Simulation summary

At the r²SCAN level, the (0 0 1) surface of Ni-Al compound Ni4Al (#74) (d_slab = 11.9 Å) shows a work function of 4.25 eV.
At the HSE level, the Zr-Ta-Ir compound ZrTaIr6 (#123) shows a density of states within about 0.4 eV of the Fermi level of 0.346 states/eV per atom.
At the HSE level, substitutional C on the N site in indium gallium aluminum nitride (InGaAl2N4) (#112) (1 out of 16) (remark: doubtful: a hybrid seldom loses a moment, so this one has probably kept a false state from its start) shows a calculated widest gap near the Fermi level of 2.084 eV, a calculated gap between filled and empty levels of 0.000 eV, a net spin moment of the cell of 0.000 μB and a largest spin moment on one atom of 0.000 μB.
According to WC, a neutral Ta vacancy in Ta2NbB6 (P-31m) (27-atom cell) has a density of states within about 0.4 eV of the Fermi level of 0.237 states/eV per atom.
At the GGA-PBEsol level, the Co-Cu compound CoCu2 (#10) shows a volume of 11.0 Å³ per atom.
At the GGA-PBEsol level, the Ta-Co-Ni-Al compound Ta4CoNiAl6 (#10) shows a volume of 14.5 Å³ per atom.
According to HSE06+D3(BJ), niobium selenide (Nb2Se3) (#156) has a density of states within about 0.2 eV of the Fermi level of 0.376 states/eV per atom.
At the GGA-PBEsol level, the V-Au compound V2Au3 (#129) (remark: doubtful: the cells may be in different spin or electronic states, so their differences needn't come from the stated change) shows a magnetic moment of 0.17 μB per atom.
According to PET-OMat-S (machine-learned potential), the Fe-Ru-Co-Ni compound Fe3RuCo2Ni2 (#42) has a formation energy of 0.05 eV per atom.
At the PET-MAD-S 1.6 (machine-learned potential) level, the neutral N vacancy in scandium hafnium nitride (ScHf4N4) (#87) (36 atoms per supercell, pure elements as reference) shows a formation energy of 4.13 eV.
At the PBEsol+DMFT level, substitutional Mo on the Ta site in strontium tantalum niobium oxide (SrTa2Nb2O6) (#123) (1 out of 6) shows a largest lasting moment of a d shell in the paramagnet of 0.785 μB and a largest instantaneous moment of a d shell of 1.780 μB.
At the HSE level, substitutional W on the Mo site in cesium vanadium molybdenum oxide (CsVMo2O8) (#147) (1 out of 6) (remark: doubtful: it includes the strain energy of another functional's geometry) shows a substitution energy of -0.47 eV.